Calculated properties

DD-PBE0 on HSE06 geometries predicts that Al on Zr's site next to W on Hf's site in HfZrO4 in Pc (polar orthorhombic phase, Hf and Zr in alternate (001) planes, charge 0, spin 1/2, about C1 symmetry, nucleus: O with 1 W at 2.06 Å, 2 Zr at 2.12 to 2.24 Å, 1 Hf at 2.35 Å and 1 O at 2.37 Å, 2.06 Å from the atom with the most spin) has an isotropic ¹⁷O hyperfine coupling a of 0.06 MHz, an axial ¹⁷O hyperfine coupling b (A∥ = a + 2b) of -5.93 MHz, a quadrupole coupling eQVzz/h of ¹⁷O of -3.05 MHz and a net spin on the atom (in its Voronoi cell) of 0.040 electrons.
r2SCAN on HSE06 geometries predicts that In on Hf's site next to Si on Hf's site in monoclinic HfO2 in P21/c (charge 0, spin 1/2, about C1 symmetry, nucleus: O with 1 Si at 1.83 Å and 2 Hf at 2.11 Å, 2.48 Å from the atom with the most spin) (remark: a lower, rearranged state exists; in a test radical the isotropic part was over 25% off the all-electron value) has an isotropic ¹⁷O hyperfine coupling a of -4.03 MHz and an axial ¹⁷O hyperfine coupling b (A∥ = a + 2b) of -4.10 MHz.
DD-PBE0 on HSE06 geometries gives a gallium–vacancy defect pair (Ga_Al–V_Al) in sapphire (alumina) (charge -2, spin 1/2, about C1 symmetry, nucleus: O with 4 Al at 1.86 to 2.04 Å, 2.48 Å from the atom with the most spin) an isotropic ¹⁷O hyperfine coupling a of -19.6 MHz, an axial ¹⁷O hyperfine coupling b (A∥ = a + 2b) of -17.9 MHz, a quadrupole coupling eQVzz/h of ¹⁷O of -1.02 MHz and a net spin on the atom (in its Voronoi cell) of 0.099 electrons.
PBEsol on HSE06 geometries predicts that a silicon–silicon defect pair (Si_Zr–Si_Zr) in baddeleyite (zirconia) (charge +1, spin 1/2, about C1 symmetry, nucleus: O with 1 Si at 1.65 Å and 2 Zr at 2.18 to 2.72 Å, 2.13 Å from the atom with the most spin) has an isotropic ¹⁷O hyperfine coupling a of -51.7 MHz, an axial ¹⁷O hyperfine coupling b (A∥ = a + 2b) of -55.7 MHz, a quadrupole coupling eQVzz/h of ¹⁷O of 4.89 MHz and a net spin on the atom (in its Voronoi cell) of 0.348 electrons.
r2SCAN on HSE06 geometries predicts that a boron–vacancy defect pair (B_Mg–V_Mg) in periclase (magnesium oxide) (charge 0, spin 1/2, about Cs symmetry, nucleus: O with 5 Mg at 2.13 to 2.23 Å, with the most spin) (remark: HSE06, which gave the structure, may spread the hole too far; in a test radical the isotropic part was over 25% off the all-electron value) has an isotropic ¹⁷O hyperfine coupling a of -69.8 MHz and an axial ¹⁷O hyperfine coupling b (A∥ = a + 2b) of -85.9 MHz.
PBEsol on HSE06 geometries gives a tungsten atom occupying a germanium lattice site (W_Ge) in tetragonal germanium dioxide (charge +1, spin 1/2, about D2h symmetry, nucleus: O with 2 Ge at 1.89 to 1.94 Å and 1 W at 1.94 Å, 1.94 Å from the atom with the most spin, mean of 4 alike) an isotropic ¹⁷O hyperfine coupling a of 1.86 MHz, an axial ¹⁷O hyperfine coupling b (A∥ = a + 2b) of -2.47 MHz, a quadrupole coupling eQVzz/h of ¹⁷O of 3.79 MHz and a net spin on the atom (in its Voronoi cell) of 0.034 electrons.